First-principles data

Ba1 Pd1 [P6_3/mmc, no. 194] (compare: structure) was studied in GGA-PBEsol, where its DFT energy gap at the PBEsol level equals 0.00 eV.